First-principles data

formula, symmetry, case, theory, result
NiZr₅Sb₃, "P6₃/mcm, hexagonal", -, r²SCAN, K0 124 GPa
Cu2NiGe, Pmmn, -, r2SCAN+rVV10, K0 174 GPa
WMgCa₅O₆F₆, "P1, triclinic", -, r²SCAN, cell volume per atom 13.2 Å3/atom
W3TeSe5, Cm, -, r2SCAN+rVV10, cell volume per atom 21.7 Å3/atom
Fe₄La₃Si₂B₂I, "I4̄m2, tetragonal", non-spin-polarized, r²SCAN, E_form -0.43 eV atom⁻¹
Al₁₁ZnTi₄, "P4mm, tetragonal", H interstitial, r²SCAN, H binding energy (one added atom) -0.25 eV; volume occupied by a single inserted H atom 1.9 Å³; net cell magnetic moment change ΔM for one added H atom 0.00 Bohr magnetons
BaThSc2Ge2N, P4/nmm, -, r²SCAN, K0 59 GPa
Hg3Ga2S6, C2, -, r²SCAN, ε∞ (r2SCAN) 6.85